Within DFT-PBE, Y substituting for Sr in SrCrO4 in P21/c (1 in 4) is found to have a net spin moment of the cell of 0.999 μB and a largest spin moment on one atom of 0.463 μB. An atomically thin sheet of HfSn₂Se₆ in No. 12 (layer count 2) was studied in HSE06@PBE, where its computed smallest direct gap equals 1.496 eV. Within DFT (LDA), a GaBN₂(11-20) slab in No. 156 (5.7-Å-thick slab) is found to have an ionization energy of 5.47 eV. Ge8CoSi23 in I-42m was studied in DFT-PBEsol (remark: doubtful: the moment doesn't fit the electron count, so bands are partly filled on this k-mesh), where its largest spin moment on one atom equals 0.293 μB. Within DFT-PBEsol, CaCoNiP₂ in No. 119 is found to have a volume of 13.6 Å³ per atom. Within DFT-PBEsol, the (110) surface of rock-salt CdS in Fm-3m (5.7 Å film) is found to have a work function of 5.00 eV. In experiments on CdS (P63mc), the work function is 4.7 eV. The Oᵢ[0] defect in ordered In₀.₂₅Al₀.₇₅N in No. 156 (32-atom supercell, referenced to the pure elements) was studied in DFT-PBE, where its formation energy equals 0.93 eV. Within DFT-PBE, the Hg_Na defect in K₂NaCl₃ in No. 164 (sublattice concentration 1/4) is found to have a lattice constant a of 4.385 Å, a lattice constant c of 10.71 Å, a mean distance from the doped site to its 6 nearest neighbours of 3.078 Å and a change in volume per atom of 2.148 %. Within MACE-MPA-0 (machine-learned potential), Cs2KScH6 in Fm-3m is found to have a shear modulus (Hill average) of 13.54 GPa, a Young's modulus (Hill average) of 32.10 GPa, an elastic constant C11 of 37.40 GPa, an elastic constant C12 of 6.77 GPa, an elastic constant C44 of 12.48 GPa and a highest zone-centre vibration of the computed cell of 1276 cm⁻¹. Within DFT-PBE, VNbO4 in I-4m2 is found to have a volume of 12.4 Å³ per atom. A neutral Te vacancy (site 1 of 3) in WMoSTe3 in P3m1 (under +2.4% of biaxial strain in the (0001) plane (on the ordered crystal's own axes), 24-atom cell, from the pure elements) was studied in DFT-PBEsol (remark: doubtful: it includes the strain energy of another functional's geometry), where its formation energy equals 2.69 eV. FePtNi₂ in No. 74 was studied in DFT-PBEsol, where its formation energy equals -0.12 eV per atom. Sb substituting for Sn in SnSi3C2Ge2 in P3m1 (1 in 4) was studied in RPBE (remark: doubtful: it includes the strain energy of another functional's geometry), where its substitution energy equals 1.35 eV. A sheet of Ge4H was studied in DFT-HSE06, where its ionization energy equals 4.71 eV. In₄AlP₂As₃ in No. 5 was studied in DFT-PBEsol (remark: without LO-TO splitting), where its highest zone-center phonon equals 406 cm⁻¹. Within DFT-PBEsol, the As_S defect in a sheet of GaSBr (12.5% As-doped) is found to have a computed widest gap near the Fermi level of 0.731 eV and a computed gap between filled and empty levels of 0.000 eV.